With PBE, we obtain for C15 Bi2K (remark: doubtful) a density of states within about 0.2 eV of the Fermi level of 0.631 states/eV per atom.